First-principles data

Compound; Symmetry; Method; Volume [Å³ per atom]
ThPd2; Cmcm, orthorhombic; r²SCAN; 20.7